Calculated properties

Formula; Space group; expt.; Functional; Result
YMnF7; P21/c; -; HSE06; "high-frequency relative permittivity 2.51; refr. index 1.58; birefringence magnitude 0.010; normal-incidence reflectance below the band gap 0.051; electronic contribution to the polarizability 9.38 Å³ per formula unit"
strontium tungsten oxide; P4/nbm; SrWO4 (I41/a): refractive index = 1.8618 (at 589 nm, in the basal plane); r2SCAN; "high-frequency relative permittivity 3.42; ionic part of the relative permittivity 5.77; refr. index 1.85; birefringence magnitude 0.005; normal-incidence reflectance below the band gap 0.089; electronic contribution to the polarizability 9.32 Å³ per formula unit"
SrV2O5; Pmmn; -; HSE06; "high-frequency relative permittivity 3.76; refr. index 1.94; birefringence magnitude 0.090; normal-incidence reflectance below the band gap 0.102; electronic contribution to the polarizability 12.2 Å³ per formula unit"
maricite-type sodium nickel orthophosphate; -; -; HSE06; "high-frequency relative permittivity 2.96; refr. index 1.72; birefringence magnitude 0.005; normal-incidence reflectance below the band gap 0.070; electronic contribution to the polarizability 6.92 Å³ per formula unit"
CrTa2O6; P21/c; -; HSE06; "high-frequency relative permittivity 5.63; refr. index 2.37; birefringence magnitude 0.043; normal-incidence reflectance below the band gap 0.166; electronic contribution to the polarizability 15.1 Å³ per formula unit"
pseudowollastonite-type barium metagermanate; -; BaGeO3 (hexagonal): refractive index = 1.678 (at 589 nm, least principal value); HSE06; "high-frequency relative permittivity 2.80; refr. index 1.67; birefringence magnitude 0.060; normal-incidence reflectance below the band gap 0.063; electronic contribution to the polarizability 8.18 Å³ per formula unit"
SrCaTi2Ge2O10; P2_1; -; r2SCAN; "high-frequency relative permittivity 4.23; ionic part of the relative permittivity 24.2; refr. index 2.06; birefringence magnitude 0.170; normal-incidence reflectance below the band gap 0.120; electronic contribution to the polarizability 24.6 Å³ per formula unit"
AgNO3; R3m; AgNO3 (Pbca): refractive index = 1.744 (293 K); HSE06; "high-frequency relative permittivity 3.05; refr. index 1.74; birefringence magnitude 0.300; normal-incidence reflectance below the band gap 0.074; electronic contribution to the polarizability 5.91 Å³ per formula unit"
ZnNiSnF6; P312; -; HSE06; "high-frequency relative permittivity 2.73; refr. index 1.65; birefringence magnitude 0.012; normal-incidence reflectance below the band gap 0.060; electronic contribution to the polarizability 10.9 Å³ per formula unit"
maricite-type AgMnVO4; -; -; HSE06; "high-frequency relative permittivity 4.59; refr. index 2.14; birefringence magnitude 0.036; normal-incidence reflectance below the band gap 0.132; electronic contribution to the polarizability 11.4 Å³ per formula unit"
La2NiCoO6; R-3; -; HSE06; "high-frequency relative permittivity 8.01; refr. index 2.83; birefringence magnitude 0.020; normal-incidence reflectance below the band gap 0.228; electronic contribution to the polarizability 19.2 Å³ per formula unit"
neodymium oxytelluride; I4/mmm; -; r2SCAN; "high-frequency relative permittivity 6.26; ionic part of the relative permittivity 13.9; refr. index 2.50; birefringence magnitude 0.244; normal-incidence reflectance below the band gap 0.184; electronic contribution to the polarizability 16.2 Å³ per formula unit"